First-principles data

At the optB88-vdW//rev-vdW-DF2 level, RuCp2 adsorbed on Ru(0001) (remark: the same calculation in rev-vdW-DF2 missed its lab check) shows an adsorption energy (negative values indicate binding) of -1.08 eV and a reaction energy of formation from solid ruthenium, gaseous CH$_{4}$ and gaseous H$_{2}$ of 10.89 eV. At the vdW-DF2 level, AlMe2Cl adsorbed on Pt(111), with a quarter layer of O in fcc hollows (2×2) (coverage 0.94 per nm², intact) (remark: not checked against measurements; counts from the monomer, though the vapour can be largely dimers; at best metastable, as a reacted form is lower in r2SCAN+rVV10) shows an E$_{ads}$ (negative for stable adsorption) of -1.39 eV.